{"compound": "α-cristobalite SiO2(101) with 4.9 single silanols per nm²", "system": "band of the twist of CH2 bonded to C and Mo (mixed with the rock of CH3 bonded to C; one mode per cell) at the reacting site after the step O-MoCl4* + AlEt3 → O-MoEtCl3* + AlEt2Cl (earlier: MoCl5 binds at O-H and loses Cl as HCl), 1.6 nm² cell", "method": "rev-vdW-DF2", "remark": "such values missed their lab check in r2SCAN+rVV10; the product may have lower forms", "harm. freq. [cm⁻¹]": 867}